With r²SCAN+rVV10//rev-vdW-DF2, we obtain for TiCl3(ads) → TiCl2(ads) + Cl(ads) on C54-TiSi2(131) (Si/Ti termination, a < b < c) (remark: this method puts whole depositions too far uphill) a reaction energy (each species adsorbed separately) of -0.11 eV.
Calculations on the gas-phase dissociation ZrCl2(OMe)2⁺ → ZrCl(OMe)2 + Cl⁺ with ωB97M-V//ωB97X-D3(BJ) (remark: not checked against measurements) yield a dissociation energy at 0 K of 8.09 eV.
With ωB97X-D3(BJ), we obtain for the gas-phase ligand exchange Ti(N(CH3)2)3Cp + BH3 → TiH(N(CH3)2)2Cp + BH2N(CH3)2 a transition-state entropy at 298 K and 1 bar (relative to the separated reactants, singlet path, step 2 of 2) of -177.7 J/(mol K) and a zero-point contribution to the transition-state enthalpy (relative to the separated reactants, singlet path, step 2 of 2) of 15.4 kJ/mol.
Calculations on Mo on Ir's site at the antiphase boundary on (110) in IrAl [Pm-3m] (with a shift of 1/2[1-11], after sliding sideways from the ideal structure) with DFT-r2SCAN yield a distance from Mo to its nearest atom (on the site nearest the fault plane) of 2.595 Å, a Bader charge of Mo (far from the fault) of -1.80 e, a distance from Mo to its nearest atom (far from the fault) of 2.561 Å and a relaxation volume (far from the fault) of 1.7 Å³.
With HSE06-D3(BJ)//r²SCAN+rVV10, we obtain for the ligand transfer F* + SiHCl(CH3)2 → Cl* + SiHF(CH3)2, which hands Cl to a top Al atom (originally bonded to 5 F) on AlF3 (amorphous) (A = 1.39 nm² per surface cell) (remark: r2SCAN+rVV10 missed its lab check on barriers; a higher saddle may lie on the way; one site of one small amorphous model; the barrier may be largely the molecule's release from another site) an activation barrier (from the adsorbed state) of 1.42 eV, a transition-state energy (relative to the separated reactants) of 0.27 eV and a reverse barrier (from the adsorbed products) of 0.74 eV.
With ωB97M-V//ωB97X-D3(BJ), we obtain for the gas-phase reaction Al(CH3CH(CH3)O)(CH3)2 + SiH3OH → Al(OSiH3)(CH3)2 + CH3CH(CH3)OH (second reactant: a molecular model of a lone silanol, in its smallest model; surface modeled: silica) (remark: not checked against measurements) a reaction enthalpy at 298 K of -23.9 kJ/mol, a Gibbs energy of reaction at 100 °C and 1 bar of -29.5 kJ/mol, a Gibbs energy of reaction at 200 °C and 1 bar of -30.8 kJ/mol, a Gibbs energy of reaction at 300 °C and 1 bar of -32.0 kJ/mol and a Gibbs energy of reaction at 400 °C and 1 bar of -33.2 kJ/mol.
With r²SCAN-D4//ωB97X-D3(BJ), we obtain for the gas-phase ion-pair formation e⁻ + NbCl4(SMe) → NbCl3(SMe)⁺ + Cl⁻ + e⁻ (remark: not checked against measurements) a thermochemical threshold energy at 0 K of 6.88 eV.
With harmonic transition-state theory on r²SCAN+rVV10//rev-vdW-DF2, we obtain for the reaction AlH2(Me-amd)* → AlH(Me-amd)* + H* on Al-terminated RuAl(100) (Me-amd: N,N'-dimethylacetamidinate) (remark: the same calculation in rev-vdW-DF2 missed its lab check on barriers) a log10 of the forward rate constant in s⁻¹ (200 °C) of -0.5, a log10 of the forward rate constant in s⁻¹ (300 °C) of 2.0, a log10 of the forward rate constant in s⁻¹ (400 °C) of 3.7, a log10 of the backward rate constant in s⁻¹ (300 °C, per site at unit coverages) of 9.8 and a log10 of the reaction probability per collision from the gas (300 °C) of 0.0.
Calculations on an O atom (bonded to 3 Ga; 3.52 Å from the defect) at an O vacancy (charge +2; the missing O was bonded to 2 Ga; nearest metals Ga at 2.4 Å, Ga at 2.7 Å, Ga at 3.0 Å, Ga at 3.3 Å and Ga at 3.5 Å) in amorphous Ga2O3 with DFT-r2SCAN (remark: such values missed their lab check; a learned potential made the glass) yield a quadrupole coupling C_Q of ¹⁷O of 5.75 MHz and a field-gradient asymmetry η of 0.34.
With HSE06 ΔSCF on r²SCAN geometries, we obtain for a Zn atom (with a share of the trapped electrons; neighbours O at 1.89, 2.01 and 2.03 Å; nearest metal In at 2.64 Å; 3.81 Å from the defect) at interstitial H (charge -1; as a hydroxyl; nearest metals Ga at 2.4 Å, Ga at 2.5 Å, In at 2.6 Å, Zn at 3.0 Å and In at 3.1 Å) in amorphous InGaZnO_x (In/Ga/Zn molar ratio 5/1/3) (remark: not checked against measurements; a learned potential made the glass; it may ionize in a larger cell; metals trap two of the electrons, and in HSE06 such forms are almost never as stable as charge +1; includes a lasting rearrangement of the glass; without the cell's charged background, about 0.2 eV higher per unit of positive charge) a core-level Zn 2p binding-energy shift (relative to its element's mean in the defect-free film) of -0.16 eV.
With PBE0-D3(BJ)/SMD//B3LYP-D4 with no outer waters and a literature proton hydration energy, we obtain for H⁺ release from aqueous [PdCl(H2O)3]⁺ to form dissolved [PdCl(OH)(H2O)2] (remark: the same calculation in ωB97M-V/SMD missed its lab check; the method's mean absolute error on like measurements is 4.1 log units) a pKa at 25 °C of 2.2.
Calculations on gaseous Hf(NCO)⁻ (triplet, anion of: (isocyanato)hafnium) with ωB97X-D3(BJ) yield a Hirshfeld charge on the Hf atom of -0.47 e, a Hirshfeld charge on the isocyanato ligand of -0.53 e, a Hirshfeld spin population on the Hf atom of 1.94 and a Hirshfeld spin population on the isocyanato ligand of 0.06.
With scalar-relativistic MP2, we obtain for the yttrium–niobium neutral-atom pair in isolation (zero of energy at infinitely separated atoms, lowest electronic state obtained) (remark: not checked against measurements) an interaction energy (0.9 Å apart) of 310.6 eV, an interaction energy (1 Å apart) of 196.6 eV, an interaction energy (1.1 Å apart) of 124.1 eV, an interaction energy (1.2 Å apart) of 78.57 eV, an interaction energy (1.3 Å apart) of 49.36 eV and an interaction energy (1.4 Å apart) of 29.80 eV.
Calculations on a Zn atom (neighbours O at 1.90, 1.96 and 2.03 Å; H at 1.66 Å; nearest metal Zn at 2.71 Å; 1.66 Å from the defect) at interstitial H (charge -1; as H on metal; nearest metals Zn at 1.7 Å, Zn at 1.9 Å, In at 2.5 Å, Zn at 2.6 Å and Zn at 2.7 Å) in indium zinc oxide (amorphous, 1 In per 5 Zn) with DFT-r2SCAN (remark: such values missed their lab check; a learned potential made the glass; usually not the lowest form at this charge) yield a quadrupole coupling C_Q of ⁶⁷Zn of -24.7 MHz and a field-gradient asymmetry η of 0.84.
With r²SCAN+rVV10, we obtain for NF2 on α-cristobalite SiO2(101) with 4.9 single silanols per nm² (molecularly adsorbed at 0.61 per nm²) (remark: at best metastable, as a reacted form is lower in r2SCAN+rVV10) a deformation energy of the surface of 0.01 eV, a deformation energy of the adsorbate of 0.00 eV, an interaction energy of the deformed adsorbate and surface of -0.21 eV, a nonlocal dispersion term of the adsorption energy of -0.12 eV, a zero-point energy change on adsorption of 0.02 eV and a highest harmonic wavenumber of the adsorbate of 1085 cm-1.
Calculations on a surface Ru atom (bonded to 9 Ru, and to N and C of the adsorbate; 0.1 Å below the adsorbate-free surface's top heavy atom; one of 2 alike) beside intact adsorbed 1,3-dimethylimidazol-2-ylidene on adsorbate-free Ru (0001) facet (adsorbed at an areal density of 0.99/nm²) with r²SCAN+rVV10 yield a shortest bond length Ru-Ru of 2.54 Å, a longest bond length Ru-Ru of 2.84 Å, a bond length Ru-N (to the adsorbate) of 2.07 Å and a bond length Ru-C (to the adsorbate) of 2.35 Å.
Calculations on cyclo[C(CH2CH3)(SiCl3)CHCHCHCH]* on Ru/Si-terminated CsCl-type RuSi(110) with rev-vdW-DF2 yield a shortest bond from adsorbate C to surface Ru of 2.27 Å, a longest C-C bond length within the adsorbate of 1.54 Å, a C-Si bond length within the adsorbate of 1.96 Å and a Si-Cl bond length within the adsorbate of 2.06 Å.
Calculations on the gas-phase reaction AsH3 + NH3 → AsH2(NH2) + H2 with ωB97M-V//PBE0-D3(BJ) (remark: not checked against measurements) yield a reaction enthalpy at 298 K of 55.5 kJ/mol, a Gibbs energy of reaction at 298 K and 1 bar of 59 kJ/mol, a Gibbs energy of reaction at 500 K and 1 bar of 61 kJ/mol and a Gibbs energy of reaction at 700 K and 1 bar of 61 kJ/mol.
Calculations on Si migration by the interstitial mechanism in zinc-blende GaP [F-43m] (path: the lowest for long-range travel, charge 0) with DFT-r2SCAN (remark: a rival form or path lies close; it may have changed its form; not checked against measurements) yield a migration barrier at +2% biaxial strain in the (001) plane in the most favourable orientation of 1.082 eV.
Calculations on amorphous In-Ga-O (In:Ga = 2:1) containing one interstitial N2 molecule (averaged over sites adjacent to voids, E_F at the CBM, relative to N2 gas) with DFT-HSE06 (remark: a learned potential made the glass; not checked against measurements; without dispersion) yield a formation energy (charge 0) of 1.86 eV.
Calculations on CF2 on GaN(0001), top Ga atoms three-quarters OH-terminated and one-quarter H2O-terminated (molecularly adsorbed at 0.95 per nm²) with rev-vdW-DF2//r²SCAN+rVV10 (remark: not checked against measurements; the slab has an unscreened polarization field; the surface is metastable, as it has a lower form; at best metastable, as a reacted form is lower in r2SCAN+rVV10) yield an adsorption energy (negative if bound) of -0.60 eV.
With ωB97M-V without VV10//ωB97X-D3(BJ), we obtain for gaseous CF2BrCF2Br (name: 1,2-dibromotetrafluoroethane) a dipole moment of 0.00 D and a mean static electronic polarizability of 10.8 Å³.
With RPBE//r²SCAN+rVV10, we obtain for the etch step (*N)Si(OH)3 + HCOOH(g) → *NH + Si(OCHO)(OH)3(g) (HCOOH breaking the last Si-N back bond; once the site has reacted with 2 H2O) on β-Si3N4(0001) with surface densities of 6.0 NH2/nm² and 6.0 NH/nm² (A = 1.50 nm² per surface cell) (remark: r2SCAN+rVV10 missed its lab check on barriers) an activation barrier (from the adsorbed state) of 1.72 eV, a transition-state energy (relative to the separated reactants) of 1.33 eV and a reverse barrier (from the adsorbed products) of 2.30 eV.
Calculations on the reaction PhCOOH → C7H5O2* + H* (by O-H scission; PhCOOH = benzoic acid) on amorphous Al2O3 with 7.2 OH per nm² (1.11 nm² cell) with r²SCAN+rVV10 (remark: this method missed its lab check on barriers; includes a surface proton's move; one patch of a glass that a learned potential made; other bonds change too; the slab has a lower form) yield an activation barrier (from the adsorbed state) of 0.30 eV.